{"formula": "amorphous mixed oxide of indium, gallium and zinc in the atomic proportions 1:1:2", "case": "O atom (neighbours Ga at 1.87 Å (which has 4 O), Zn at 2.00 Å (4 O), In at 2.04 Å (4 O); 2.48 Å from the defect) at an O vacancy (charge +2; the missing O was bonded to 1 In, 1 Ga and 1 Zn; nearest metals In at 2.2 Å, Ga at 2.3 Å, Zn at 2.4 Å, Zn at 3.2 Å and Zn at 3.3 Å), 1 eV smearing, energy calibration from the experimental ZnO peak position", "xc": "r2SCAN with a full core hole", "remark": "such values missed their lab check; a learned potential made the glass", "O K-edge onset energy (σ = 0.25 Mb) [eV]": 530.62, "O K-edge XAS centroid (528–548 eV) [eV]": 538.38, "E_peak (O K-edge XAS, peak 1 of 3) [eV]": 531.1, "position of the 2nd of 3 oxygen K-edge absorption peaks [eV]": 535.5, "oxygen K-edge NEXAFS peak position (3rd peak out of 3) [eV]": 546.3}
{"formula": "amorphous InGaZnO4 (cooled at 270 K/ps)", "case": "hydroxyl's O at interstitial H (charge +1)", "xc": "LAK with a full core hole on r2SCAN geometries", "remark": "such values missed their lab check; a learned potential made the glass; some sites include a lasting rearrangement of the glass", "mean O K-edge absorption onset over 36 sites (cross-section threshold 0.25 Mb, 1 eV broadening, calibrated to the measured ZnO peak) [eV]": 533.52, "O K-edge onset (σ = 0.25 Mb, 1 eV broadening, calibrated to expt. ZnO peak, min. of 36 sites) [eV]": 532.76, "upper end of the range of oxygen K-edge onsets across 36 sites (defined at 0.25 Mb, 1 eV spectral broadening, energy axis calibrated with the measured ZnO peak) [eV]": 534.23, "site-to-site variation in the oxygen K-edge onset (1σ, 36 sites) [eV]": 0.41, "mean O K-edge absorption threshold energy over the 7 sites coordinated to 2 In and 1 Zn (defined at 0.25 Mb, 1 eV broadening, energy axis calibrated on the measured ZnO peak) [eV]": 533.20, "mean O K-edge absorption threshold energy over the 4 sites coordinated to 1 In and 1 Ga (defined at 0.25 Mb, 1 eV broadening, energy axis calibrated on the measured ZnO peak) [eV]": 533.62}
{"formula": "gallium zinc oxide (amorphous, 1 Ga per 2 Zn)", "case": "O atom (neighbours Ga at 1.87 Å (which has 4 O), Zn at 1.97 Å (4 O), Zn at 2.03 Å (4 O), Zn at 2.43 Å (5 O); 2.29 Å from the defect) at an O vacancy (charge +2; the missing O was bonded to 1 Ga and 2 Zn; nearest metals Zn at 2.0 Å, Ga at 2.0 Å, Zn at 2.2 Å, Ga at 3.2 Å and Zn at 3.2 Å), 1 eV smearing, energy calibration from the experimental ZnO peak position", "xc": "r2SCAN with a full core hole", "remark": "such values missed their lab check; a learned potential made the glass; includes a lasting rearrangement of the glass", "O K-edge onset energy (σ = 0.25 Mb) [eV]": 532.09, "O K-edge XAS centroid (528–548 eV) [eV]": 538.13, "E_peak (O K-edge XAS, peak 1 of 2) [eV]": 533.9, "position of the 2nd of 2 oxygen K-edge absorption peaks [eV]": 539.3}
{"formula": "amorphous In-Zn oxide (In:Zn = 1:2)", "case": "O atom (of a hydroxyl; neighbours Zn at 2.11 Å (which has 5 O), Zn at 2.13 Å (4 O), In at 2.32 Å (5 O); H at 0.989 Å; 0.99 Å from the defect) at interstitial H (charge +1; as a hydroxyl; nearest metals Zn at 2.4 Å, Zn at 2.5 Å, Zn at 2.6 Å, In at 2.7 Å and Zn at 3.0 Å), 1 eV broadening, energy scale calibrated to ZnO's measured peak", "xc": "LAK with a full core hole on r2SCAN geometries", "remark": "such values missed their lab check; a learned potential made the glass", "O K-edge onset energy (σ = 0.25 Mb) [eV]": 533.46, "O K-edge XAS centroid (528–548 eV) [eV]": 539.10, "E_peak (O K-edge XAS, peak 1 of 2) [eV]": 537.7, "position of the 2nd of 2 oxygen K-edge absorption peaks [eV]": 543.2}